LC-ωPBE-D3(BJ)/SMD//B3LYP-D4 with no outer waters gives the aqueous conversion of [TeF(OH)3(H2O)] (distorted square pyramidal, singlet) to [TeF(OH)3(H2O)2] (octahedral, singlet) (balancing H2O in the liquid state) (remark: not checked against measurements) a standard Gibbs free energy change at 25 °C of 17.3 kJ/mol.

r²SCAN-D4/SMD//B3LYP-D4 with no outer waters gives the aqueous conversion of [RuF3(OH)2(H2O)]²⁻ (octahedral, doublet) to [RuF3(OH)2]²⁻ (square pyramidal, quartet) (balancing H2O in the liquid state) (remark: not checked against measurements) a standard Gibbs free energy change at 25 °C of 16.7 kJ/mol.

LC-ωPBE-D3(BJ)/SMD//B3LYP-D4 with no outer waters predicts that the aqueous conversion of [Ga(C3H7NO2)(OH)(H2O)4]²⁺ (octahedral, singlet, ligand bound by 1 carboxyl O, protonated at amine N) to [Ga(C3H6NO2)(H2O)4]²⁺ (octahedral, singlet, ligand bound by 1 amine N and 1 carboxyl O) (balanced by liquid water; ligand, in any protonation state: β-alaninate) (remark: not checked against measurements) has a standard Gibbs free energy change at 25 °C of -1.9 kJ/mol.

PBE0-D3(BJ)/SMD//B3LYP-D4 with no outer waters predicts that the aqueous conversion of [Ni(C6H5O7)(OH)(H2O)2]²⁻ (octahedral, triplet, ligand bound by 1 alcohol OH and 2 carboxyl O, protonated at coordinated alcohol O) to [Ni(C6H5O7)(OH)(H2O)3]²⁻ (octahedral, triplet, ligand bound by 1 alcohol OH and 1 carboxyl O, protonated at coordinated alcohol O) (balanced by liquid water; ligand, in any protonation state: citrate) (remark: not checked against measurements) has a standard Gibbs free energy change at 25 °C of 29.6 kJ/mol.

PBE0-D3(BJ)/SMD//B3LYP-D4 with no outer waters gives the aqueous conversion of [Cr(SO4)(H2O)5]⁺ (octahedral, quartet, ligand bound by 1 sulfuryl O) to [Cr(SO4)(H2O)4]⁺ (octahedral, quartet, ligand bound by 2 sulfuryl O) (balanced by liquid water; ligand, in any protonation state: sulfate) (remark: not checked against measurements) a standard Gibbs free energy change at 25 °C of 12.9 kJ/mol.

r²SCAN-D4/SMD//B3LYP-D4 with no outer waters predicts that the aqueous conversion of [Sc(C5H7O2)(H2O)5]²⁺ (capped trigonal prismatic, singlet, ligand bound by 2 carbonyl O) to [Sc(C5H7O2)(H2O)4]²⁺ (octahedral, singlet, ligand bound by 2 carbonyl O) (balanced by liquid water; ligand, in any protonation state: acetylacetonate) (remark: not checked against measurements) has a standard Gibbs free energy change at 25 °C of 0.2 kJ/mol.

LC-ωPBE-D3(BJ)/SMD//B3LYP-D4 with no outer waters gives the aqueous conversion of [Co(HO2)3(H2O)3]⁻ (octahedral, quartet, ligand bound by 3 O, protonated at O ×3) to [Co(HO2)3(H2O)2]⁻ (trigonal bipyramidal, quartet, ligand bound by 3 O, protonated at O ×3) (balanced by liquid water; ligand, in any protonation state: peroxide) (remark: not checked against measurements) a standard Gibbs free energy change at 25 °C of -25.8 kJ/mol.

ωB97M-V/SMD//B3LYP-D4 with 12 explicit outer waters and a learned potential's vibrations gives the aqueous conversion of [Zn(C6H4O2)(H2O)4] (octahedral, singlet, ligand bound by 2 phenolic O) to [Zn(C6H4O2)(H2O)3] (trigonal bipyramidal, singlet, ligand bound by 2 phenolic O) (balanced by liquid water; ligand, in any protonation state: catecholate) (remark: not checked against measurements; unsure by about 10 kJ/mol) a standard Gibbs free energy change at 25 °C of 6.0 kJ/mol.

LC-ωPBE-D3(BJ)/SMD//B3LYP-D4 with no outer waters predicts that the aqueous conversion of [Ge(OH)2(H2O)] (trigonal pyramidal, singlet) to [Ge(OH)2(H2O)2] (seesaw, singlet) (balanced by liquid water) (remark: not checked against measurements) has a standard Gibbs free energy change at 25 °C of 18.6 kJ/mol.

ωB97M-V/SMD//B3LYP-D4 with no outer waters gives the aqueous conversion of [Ni(SO3)(H2O)5] (octahedral, triplet, ligand bound by 1 O) to [Ni(SO3)(H2O)4] (octahedral, triplet, ligand bound by 2 O) (balanced by liquid water; ligand, in any protonation state: sulfite) (remark: not checked against measurements) a standard Gibbs free energy change at 25 °C of 1.9 kJ/mol.

PBE0-D3(BJ)/SMD//B3LYP-D4 with no outer waters predicts that the aqueous conversion of [Zn(CH4N2O)(H2O)5]²⁺ (octahedral, singlet, ligand bound by 1 carbonyl O) to [Zn(CH4N2O)(H2O)4]²⁺ (trigonal bipyramidal, singlet, ligand bound by 1 carbonyl O) (balanced by liquid water; ligand, in any protonation state: urea) (remark: not checked against measurements) has a standard Gibbs free energy change at 25 °C of 9.7 kJ/mol.

LC-ωPBE-D3(BJ)/SMD//B3LYP-D4 with no outer waters gives the aqueous conversion of [In(C6H5N3)(H2O)5]³⁺ (octahedral, singlet, ligand bound by 1 ring N, protonated at ring N) to [In(C6H5N3)(H2O)6]³⁺ (pentagonal bipyramidal, singlet, ligand bound by 1 ring N, protonated at ring N) (balanced by liquid water; ligand, in any protonation state: benzotriazole) (remark: not checked against measurements) a standard Gibbs free energy change at 25 °C of 25.5 kJ/mol.

ωB97M-V/SMD//B3LYP-D4 with 12 explicit outer waters and a learned potential's vibrations gives the aqueous conversion of [Cu(C4H5O6)(H2O)5]⁺ (octahedral, doublet, ligand bound by 1 carboxyl O, protonated at alcohol O ×2 and carboxyl O) to [Cu(C4H5O6)(H2O)3]⁺ (square pyramidal, doublet, ligand bound by 1 alcohol OH and 1 carboxyl O, protonated at alcohol O, carboxyl O and coordinated alcohol O) (balanced by liquid water; ligand, in any protonation state: L-tartrate) (remark: not checked against measurements; unsure by about 10 kJ/mol) a standard Gibbs free energy change at 25 °C of 2.0 kJ/mol.

r²SCAN-D4/SMD//B3LYP-D4 with no outer waters predicts that the aqueous conversion of [GaCl2(OH)(H2O)2] (trigonal bipyramidal, singlet) to [GaCl2(OH)(H2O)3] (octahedral, singlet) (balancing H2O in the liquid state) (remark: not checked against measurements) has a standard Gibbs free energy change at 25 °C of 14.7 kJ/mol.

LC-ωPBE-D3(BJ)/SMD//B3LYP-D4 with no outer waters gives the aqueous conversion of [CrF2(H2O)3] (square pyramidal, quintet) to [CrF2(H2O)4] (octahedral, quintet) (balancing H2O in the liquid state) (remark: not checked against measurements) a standard Gibbs free energy change at 25 °C of 14.5 kJ/mol.

ωB97M-V/SMD//B3LYP-D4 with 12 explicit outer waters and a learned potential's vibrations gives the aqueous conversion of [CuF3(H2O)3]⁻ (octahedral, doublet) to [CuF3(H2O)2]⁻ (square pyramidal, doublet) (balancing H2O in the liquid state) (remark: not checked against measurements; unsure by about 10 kJ/mol) a standard Gibbs free energy change at 25 °C of 1.0 kJ/mol.

PBE0-D3(BJ)/SMD//B3LYP-D4 with no outer waters predicts that the aqueous conversion of [WOF3(H2O)2] (distorted octahedral, doublet) to [WOF3(H2O)] (square pyramidal, doublet) (balancing H2O in the liquid state) (remark: not checked against measurements) has a standard Gibbs free energy change at 25 °C of 12.9 kJ/mol.

r²SCAN-D4/SMD//B3LYP-D4 with no outer waters gives the aqueous conversion of [Fe(H2NSO3)(H2O)5]²⁺ (octahedral, sextet, ligand bound by 1 sulfuryl O) to [Fe(H2NSO3)(H2O)5]²⁺ (octahedral, sextet, ligand bound by 1 amide N) (ligand, in any protonation state: sulfamate) (remark: not checked against measurements) a standard Gibbs free energy change at 25 °C of 22.9 kJ/mol.

r²SCAN-D4/SMD//B3LYP-D4 with no outer waters predicts that the aqueous conversion of [Fe(C6H6O7)(H2O)4]⁺ (octahedral, sextet, ligand bound by 1 alcohol O and 1 carboxyl O, protonated at carboxyl O ×2) to [Fe(C6H7O7)(OH)(H2O)4]⁺ (octahedral, sextet, ligand bound by 1 carboxyl O, protonated at alcohol O and carboxyl O ×2) (balanced by liquid water; ligand, in any protonation state: citrate) (remark: not checked against measurements) has a standard Gibbs free energy change at 25 °C of 22.8 kJ/mol.

r²SCAN-D4/SMD//B3LYP-D4 with no outer waters gives the aqueous conversion of [Fe(CN)2(H2O)4] (octahedral, quintet, ligand bound by 2 C) to [Fe(CN)2(H2O)4] (octahedral, singlet, ligand bound by 2 C) (ligand, in any protonation state: cyanide) (remark: not checked against measurements) a standard Gibbs free energy change at 25 °C of 26.1 kJ/mol.

r²SCAN-D4/SMD//B3LYP-D4 with no outer waters predicts that the aqueous conversion of [Sr(C2H4NO2)(H2O)7]⁺ (dodecahedral, singlet, ligand bound by 1 carboxyl O) to [Sr(C2H4NO2)(H2O)6]⁺ (square antiprismatic, singlet, ligand bound by 1 amine N and 1 carboxyl O) (balanced by liquid water; ligand, in any protonation state: glycinate) (remark: not checked against measurements) has a standard Gibbs free energy change at 25 °C of 12.3 kJ/mol.

LC-ωPBE-D3(BJ)/SMD//B3LYP-D4 with no outer waters predicts that the aqueous conversion of [Ti(C2O4)(OH)3(H2O)]⁻ (distorted octahedral, singlet, ligand bound by 2 carboxyl O) to [TiO(C2O4)(OH)(H2O)]⁻ (square pyramidal, singlet, ligand bound by 2 carboxyl O) (balanced by liquid water; ligand, in any protonation state: oxalate) (remark: not checked against measurements) has a standard Gibbs free energy change at 25 °C of 3.4 kJ/mol.

PBE0-D3(BJ)/SMD//B3LYP-D4 with no outer waters gives the aqueous conversion of [WO2(OH)(H2O)3]⁺ (distorted octahedral, singlet) to [WO(OH)3(H2O)2]⁺ (octahedral, singlet) (balancing H2O in the liquid state) (remark: not checked against measurements) a standard Gibbs free energy change at 25 °C of -3.1 kJ/mol.

r²SCAN-D4/SMD//B3LYP-D4 with no outer waters predicts that the aqueous conversion of [Co(C3H6NO2)(H2O)4]⁺ (octahedral, quartet, ligand bound by 1 amine N and 1 carboxyl O) to [Co(C3H6NO2)(H2O)3]⁺ (trigonal bipyramidal, quartet, ligand bound by 1 amine N and 1 carboxyl O) (balanced by liquid water; ligand, in any protonation state: L-alaninate) (remark: not checked against measurements) has a standard Gibbs free energy change at 25 °C of 18.6 kJ/mol.